First-principles data

According to r²SCAN+rVV10, the reaction Ru(tmm)(CO)3 → Ru(tmm)(CO)2* + CO* (Ru(tmm)(CO)3 = tricarbonyl(trimethylenemethane)ruthenium) at a full inhibitor layer of butylphosphonic acid (bound by BuPO3H2 → PC4H10O3* + ½ H2; 5.4 per nm²) on clean copper (111) surface (1.48 nm² of surface per supercell) (remark: a surface atom is drawn up, over an unknown barrier; an unconfirmed saddle; the inhibitors move aside, over an unknown barrier) has a q_B(reacting Cu, TS) from Bader charge analysis of 0.54 e, a q_B(reacting Ru, TS) from Bader charge analysis of 0.69 e and a q_B(reacting C, TS) from Bader charge analysis of 0.94 e.